BaMgSe2 [Pnma]
functional: r²SCAN+rVV10
b-axis electron effective mass: 0.41 m0
electron effective mass along [001]: 0.48 m0
effective mass of electrons along the crystallographic a axis: 0.58 m0

Cs3SmP2S8 [P21/c]
functional: r²SCAN+rVV10
b-axis electron effective mass: 0.49 m0
effective electron mass at 18° to the c direction: 2.6 m0
m_e* at 18° from the (100) plane normal: 3.9 m0

SrCaSe2 [P63/mmc]
functional: r²SCAN+rVV10
m_e* in the ab plane: 0.54 m0
electron effective mass along [001]: 0.41 m0

Ba2CmTaO6 [R-3]
functional: r2SCAN
m_e* in the ab plane: 1.0 m0
electron effective mass along [001]: 0.92 m0